DFT results

r2SCAN gives tetragonal Ba4TlGa (P4/mmm, no. 123) a formation energy of -0.4 eV/atom.